Calculated properties

Formula	Space group	Method	Result
Zr5GaSi3	P6_3/mcm	r2SCAN meta-GGA	Zr 4d PDOS per atom integrated over occupied states 3.2; normalized first moment of the occupied Zr 4d projected density of states about EF -1.82 eV; Ga 4s PDOS per atom integrated over occupied states 1.1; normalized first moment of the occupied Ga 4s projected density of states about EF -6.62 eV; Ga 4p PDOS per atom integrated over occupied states 2.1; normalized first moment of the occupied Ga 4p projected density of states about EF -2.82 eV
CsTl2ZnCl5	I4/mcm	r2SCAN+rVV10	energy above the convex hull 0.0 meV atom⁻¹; crystal binding energy relative to isolated atoms 3.12 eV atom⁻¹; mass density 5.01 g cm⁻³; formation energy with SOC -1.555 eV atom⁻¹
pinchite (Hg5O4Cl2)	-	r2SCAN meta-GGA	conduction-band effective mass 0.28 mₑ
YSb3O9	Cmcm	r2SCAN meta-GGA	effective hole mass parallel to b 1.3 mₑ; a-axis hole mass mh,a 1.5 mₑ
PrOsPO	P4/nmm	r2SCAN meta-GGA	mean Pr Bader volume 18.0 Å³; mean Os Bader volume 18.7 Å³; mean P Bader volume 18.6 Å³; mean O Bader volume 13.4 Å³
CuAuSe2S2	P2_1/m	r2SCAN meta-GGA	S 3p PDOS per atom integrated over occupied states 4.4; centre of gravity of the occupied S 3p states with respect to the top of the valence band -4.00 eV
BaAg2AlF8	P-1	r2SCAN meta-GGA	electron density-of-states effective mass 5.3 mₑ; conduction-band effective DOS at 300 K 3.1e+20 per cm³; energy difference from the first conduction band to the next with the same spin 3.80 eV; energy separation to the opposite-spin conduction band minimum 3.50 eV; mh 8.0 mₑ; hole density-of-states effective mass 6.7 mₑ
Pd2AgGa8	C2/m	r2SCAN meta-GGA	orbital-resolved DOS at EF for Pd 4d (eV⁻¹ per Pd atom) 0.18; orbital-resolved DOS at EF for Ag 4d (eV⁻¹ per Ag atom) 0.051; orbital-resolved DOS at EF for Ga 4s (eV⁻¹ per Ga atom) 0.087; orbital-resolved DOS at EF for Ga 4p (eV⁻¹ per Ga atom) 0.22